DFT results

When oxygen vacancy (V_O) in a-Ga2O3 (electron chemical potential at the CBM, ½O2 as the reservoir) is calculated with HSE06 (relaxed in HSE06) (remark: a learned potential made the glass; not checked against measurements), the formation energy standard deviation among defect sites, charge +2 is 0.68 eV.